Simulation summary

CaZr(PO4)2 in C2/m by r2SCAN shifted to the HSE06 gap → direct absorption onset at α = 1 μm⁻¹ 5.68 eV, calculated absorption onset energy minus bandgap 0.15 eV, direct absorption onset at α = 10 μm⁻¹ 6.42 eV, linear absorption coefficient (direct transitions, 589 nm) 0.00 per μm, ideal solar cell efficiency η (thickness L = 0.5 μm, direct absorption) 0.0 %
Ni(NH3)4(NO2)2 in C2/m, no. 12 by r2SCAN+U+rVV10 shifted to the HSE06 gap → direct absorption onset at α = 1 μm⁻¹ 3.84 eV, calculated absorption onset energy minus bandgap 0.19 eV, direct absorption onset at α = 10 μm⁻¹ 5.80 eV, linear absorption coefficient (direct transitions, 589 nm) 0.00 per μm, ideal solar cell efficiency η (thickness L = 0.5 μm, direct absorption) 0.3 %
TlPaBr6 in C2/m, no. 12 by r2SCAN+rVV10 shifted to the HSE06 gap → direct absorption onset at α = 1 μm⁻¹ 3.57 eV, calculated absorption onset energy minus bandgap 0.25 eV, direct absorption onset at α = 10 μm⁻¹ 3.75 eV, linear absorption coefficient (direct transitions, 589 nm) 0.00 per μm, ideal solar cell efficiency η (thickness L = 0.5 μm, direct absorption) 1.0 %
BaYFeO4 in Pnma, no. 62 by r2SCAN+U shifted to the HSE06 gap → direct absorption onset at α = 1 μm⁻¹ 3.70 eV, calculated absorption onset energy minus bandgap 0.07 eV, direct absorption onset at α = 10 μm⁻¹ 4.03 eV, linear absorption coefficient (direct transitions, 589 nm) 0.00 per μm, ideal solar cell efficiency η (thickness L = 0.5 μm, direct absorption) 0.5 %
MnGa2I8 in C2/m, no. 12 by r2SCAN+U+rVV10 shifted to the HSE06 gap → direct absorption onset at α = 1 μm⁻¹ 2.92 eV, calculated absorption onset energy minus bandgap 0.18 eV, direct absorption onset at α = 10 μm⁻¹ 3.82 eV, linear absorption coefficient (direct transitions, 589 nm) 0.00 per μm, ideal solar cell efficiency η (thickness L = 0.5 μm, direct absorption) 5.3 %
Li2PbUO6 in R3 by r2SCAN shifted to the HSE06 gap → direct absorption onset at α = 1 μm⁻¹ 3.20 eV, calculated absorption onset energy minus bandgap 0.36 eV, direct absorption onset at α = 10 μm⁻¹ 3.71 eV, linear absorption coefficient (direct transitions, 589 nm) 0.00 per μm, ideal solar cell efficiency η (thickness L = 0.5 μm, direct absorption) 2.4 %
Sr4GeS5 in I4 by r2SCAN+rVV10 shifted to the HSE06 gap → direct absorption onset at α = 1 μm⁻¹ 3.66 eV, calculated absorption onset energy minus bandgap 0.49 eV, direct absorption onset at α = 10 μm⁻¹ 3.70 eV, linear absorption coefficient (direct transitions, 589 nm) 0.00 per μm, ideal solar cell efficiency η (thickness L = 0.5 μm, direct absorption) 0.7 %
Cs3At2Br in P-3m1 by r2SCAN shifted to the HSE06 gap + SOC → direct absorption onset at α = 1 μm⁻¹ 3.54 eV, calculated absorption onset energy minus bandgap 0.09 eV, direct absorption onset at α = 10 μm⁻¹ 4.40 eV, linear absorption coefficient (direct transitions, 589 nm) 0.00 per μm, ideal solar cell efficiency η (thickness L = 0.5 μm, direct absorption) 1.2 %